With r²SCAN, we obtain for neutral H$_\text{i}$ in orthorhombic BaPbO$_3$ (#74) (30-atom supercell, referenced to the pure elements) a formation enthalpy of -0.8 eV.
Calculations on a neutral S vacancy (site 6 of 6) in NbWS3Se (P1) (24-atom cell, from the pure elements) with rVV10 yield a formation enthalpy of 3.1 eV.
Calculations on neutral V$_\text{O}$ in tetragonal ZrO$_2$ (Zr-rich case, periodic cell with 48 atoms) with r²SCAN yield a formation enthalpy of 0.6 eV.
Calculations on neutral V$_\text{Ti}$ in rhombohedral Ti$_2$CN (#166) (28-atom supercell, referenced to the pure elements) with PET-MAD-S 1.6 (machine-learned potential) yield a formation enthalpy of 6.3 eV.
With GGA-PBEsol, we obtain for a neutral W-on-Te antisite in 2H-WTe2 (P63/mmc) (under +2.4% of biaxial strain in the (0001) plane, 24-atom cell, W-rich) (remark: doubtful: it includes the strain energy of another functional's geometry) a formation enthalpy of 4.7 eV.
Calculations on neutral Se$_\text{S}$ (next to 3 Zn) in monoclinic Pb$_6$Zn$_2$S$_3$Se$_5$ (#6) (32-atom supercell, referenced to the pure elements) with GGA-PBEsol yield a formation enthalpy of 0.0 eV.
Calculations on a neutral Ag vacancy in hcp Ag (P63/mmc) (36-atom cell, from the pure elements) with GGA-PBE (remark: doubtful: it includes the strain energy of another functional's geometry) yield a formation enthalpy of 0.8 eV. When Ag (fcc, Fm-3m) is measured, the vacancy formation energy is 1.1 eV.
With MACE-MPA-0 (machine-learned potential), we obtain for neutral V$_\text{Al}$ (8-fold site) in orthorhombic Ru$_4$CoNiAl$_6$ (#65) (36-atom supercell, referenced to the pure elements) a formation enthalpy of 3.6 eV.
With GGA-PBEsol, we obtain for neutral V$_\text{Te}$ in monoclinic Cd$_2$Hg$_2$Se$_3$Te (#6) (32-atom supercell, referenced to the pure elements) a formation enthalpy of 1.2 eV.
With AM05, we obtain for neutral V$_\text{Mg}$ (site 3 of 3) in tetragonal Mg$_3$As$_2$ (#137) (Mg-rich case, periodic cell with 40 atoms) (remark: doubtful: it includes the strain energy of another functional's geometry) a formation enthalpy of 3.2 eV.
Calculations on neutral V$_\text{In}$ in rhombohedral ScInAl$_2$O$_6$ (#146) (40-atom supercell, referenced to the pure elements) with GGA-PBEsol yield a formation enthalpy of 7.6 eV.
Calculations on neutral O$_\text{i}$ in trigonal PdNi$_2$ (#164) (Pd-rich case, periodic cell with 27 atoms) with r2SCAN+rVV10 (remark: doubtful: it includes the strain energy of another functional's geometry) yield a formation enthalpy of -1.0 eV.
Calculations on a neutral Ti vacancy in ZrTi2O (Cmmm) (32-atom cell, from the pure elements) with GGA-PBE yield a formation enthalpy of 1.8 eV.
With r²SCAN, we obtain for a neutral Sr vacancy in rock-salt SrTe (Fm-3m) (32-atom cell, Te-rich) a formation enthalpy of 2.4 eV.
With PBE+D3, we obtain for neutral V$_\text{Te}$ (site 6 of 6) in trigonal MgCd$_3$Zn$_2$Te$_6$ (#156) (36-atom supercell, referenced to the pure elements) (remark: doubtful: it includes the strain energy of another functional's geometry) a formation enthalpy of 2.5 eV.
Calculations on neutral V$_\text{Ta}$ (next to 4 Mo, 8 Ta and 2 W) in orthorhombic Ta$_3$WMo$_2$ (#38) (24-atom supercell, referenced to the pure elements) with r2SCAN+SOC (remark: doubtful: it includes the strain energy of another functional's geometry) yield a formation enthalpy of 3.6 eV.